Calculated properties

With a collision-limit estimate on ωB97M(2)//PBE0-D3(BJ), we obtain for the gas-phase reaction MoCl2(OiPr)3 → MoCl(OiPr)3 + Cl (remark: not checked against measurements) a log10 of an upper bound on the high-pressure rate constant in s⁻¹ at 200 °C of -16.0, a log10 of an upper bound on the high-pressure rate constant in s⁻¹ at 300 °C of -10.3 and a log10 of an upper bound on the high-pressure rate constant in s⁻¹ at 400 °C of -6.3.

Calculations on the gas-phase reaction RhCp(CO)(py) → RhCp(py) + CO (py: pyridine) with a collision-limit estimate on ωB97M(2)//PBE0-D3(BJ) (remark: not checked against measurements) yield a log10 of an upper bound on the high-pressure rate constant in s⁻¹ at 200 °C of 4.4, a log10 of an upper bound on the high-pressure rate constant in s⁻¹ at 300 °C of 6.7 and a log10 of an upper bound on the high-pressure rate constant in s⁻¹ at 400 °C of 8.3.

With a collision-limit estimate on r2SCAN-D4//PBE0-D3(BJ), we obtain for the gas-phase reaction Ru(tBu-amd)2(CO)2 → Ru(tBu-amd)(CO)2 + tBu-amd (tBu-amd: N,N'-di-tert-butylacetamidinato) (remark: not checked against measurements) a log10 of an upper bound on the high-pressure rate constant in s⁻¹ at 200 °C of -9.4, a log10 of an upper bound on the high-pressure rate constant in s⁻¹ at 300 °C of -3.7 and a log10 of an upper bound on the high-pressure rate constant in s⁻¹ at 400 °C of 0.4.

With a collision-limit estimate on ωB97M-V//PBE0-D3(BJ), we obtain for the gas-phase reaction Ge(iPr-amd)2 → Ge(iPr-amd) + iPr-amd (iPr-amd: N,N'-diisopropylacetamidinato) (remark: not checked against measurements) a log10 of an upper bound on the high-pressure rate constant in s⁻¹ at 200 °C of -10.3, a log10 of an upper bound on the high-pressure rate constant in s⁻¹ at 300 °C of -4.6 and a log10 of an upper bound on the high-pressure rate constant in s⁻¹ at 400 °C of -0.6.